Simulation summary

O vacancy near the interface of amorphous HfO2 on monolayer MoS2, 3.0 Å from interface 2 in a-HfO2, coordinated by 4 Hf by HSE06+D3(BJ) (remark: one site in one model) -> M_tot (spin) for charge state +2 0.00 μ_B, minimum hafnium–hafnium separation across the vacancy in the +2 charge state 3.39 Å